Q: What does PET-OMat-S (machine-learned potential) give for CrIr4Rh2Pd (No. 115)?
A: The ΔE_mix vs. P4/mmm CrRh6Pd and P4/mmm CrIr6Pd is -12.47 meV/atom.